Compound  Space group  Functional  Result  experiment
C<sub>12</sub>H<sub>8</sub>O<sub>2</sub>S  P2<sub>1</sub>  r²SCAN+rVV10 shifted to the HSE06 gap  refractive index at long wavelengths 1.81; electronic permittivity 3.29; refractive index at 589 nm 1.86; birefringence at long wavelengths 0.267; birefringence at 589 nm 0.298; Abbe number 23  -
thallium copper zirconium selenide (TlCuZrSe<sub>3</sub>)  Cmcm  r²SCAN shifted to the HSE06 gap  refractive index at long wavelengths 3.23; electronic permittivity 10.5; refractive index at 589 nm 3.75; birefringence at long wavelengths 0.341; birefringence at 589 nm 0.840; onset of direct absorption at 1 per μm 1.21 eV  -
krausite (KFe(SO<sub>4</sub>)<sub>2</sub>·H<sub>2</sub>O)  -  r²SCAN+U shifted to the HSE06 gap  refractive index at long wavelengths 1.66; electronic permittivity 2.77; refractive index at 589 nm 1.70; birefringence at long wavelengths 0.061; birefringence at 589 nm 0.079; Abbe number 22  refractive index 1.65 (krausite, at 589 nm, single listed value)
SrZn(AsO4)(OH)  P212121  r²SCAN shifted to the HSE06 gap  refractive index at long wavelengths 1.75; electronic permittivity 3.06; refractive index at 589 nm 1.77; birefringence at long wavelengths 0.015; birefringence at 589 nm 0.016; Abbe number 55  -
CeZnPO  R-3m  r²SCAN shifted to the HSE06 gap  refractive index at long wavelengths 2.73; electronic permittivity 7.46; refractive index at 589 nm 3.57; birefringence at long wavelengths 0.004; birefringence at 589 nm 0.508; onset of direct absorption at 1 per μm 2.09 eV  -
Ge<sub>2</sub>IF<sub>3</sub>  C222<sub>1</sub>  r²SCAN+rVV10 shifted to the HSE06 gap  refractive index at long wavelengths 2.15; electronic permittivity 4.63; refractive index at 589 nm 2.26; birefringence at long wavelengths 0.108; birefringence at 589 nm 0.148; Abbe number 14  -
Cu<sub>2</sub>CdGeSe<sub>3</sub>S  Cm  r²SCAN shifted to the HSE06 gap  refractive index at long wavelengths 2.98; electronic permittivity 8.88; refractive index at 589 nm 3.36; birefringence at long wavelengths 0.175; birefringence at 589 nm 0.228; onset of direct absorption at 1 per μm 1.05 eV  -
cesium palladium rhodium sulfide (Cs<sub>2</sub>Pd<sub>2</sub>RhS<sub>4</sub>)  Fmmm  r²SCAN+rVV10 shifted to the HSE06 gap  refractive index at long wavelengths 2.53; electronic permittivity 6.39; refractive index at 589 nm 2.52; birefringence at long wavelengths 0.227; birefringence at 589 nm 0.153; onset of direct absorption at 1 per μm 1.48 eV  -
SrCuZn2F8  Cmmm  r²SCAN shifted to the HSE06 gap  refractive index at long wavelengths 1.46; electronic permittivity 2.13; refractive index at 589 nm 1.47; birefringence at long wavelengths 0.052; birefringence at 589 nm 0.054; Abbe number 88  -
ordered AgBiSe<sub>0.5</sub>S<sub>1.5</sub>  Imm2  r²SCAN shifted to the HSE06 gap  refractive index at long wavelengths 4.80; electronic permittivity 23.0; refractive index at 589 nm 3.99; birefringence at long wavelengths 1.649; birefringence at 589 nm 0.598; onset of direct absorption at 1 per μm 0.67 eV  -
strontium nickel nitride (Sr<sub>8</sub>Ni<sub>3</sub>N<sub>8</sub>)  C2/m  r²SCAN shifted to the HSE06 gap  refractive index at long wavelengths 2.58; electronic permittivity 6.66; refractive index at 589 nm 2.92; birefringence at long wavelengths 0.464; birefringence at 589 nm 0.771; onset of direct absorption at 1 per μm 1.43 eV  -
CsRbK<sub>2</sub>Sb<sub>2</sub>O<sub>5</sub>  Cm  r²SCAN shifted to the HSE06 gap  refractive index at long wavelengths 1.77; electronic permittivity 3.14; refractive index at 589 nm 1.82; birefringence at long wavelengths 0.069; birefringence at 589 nm 0.088; Abbe number 20  -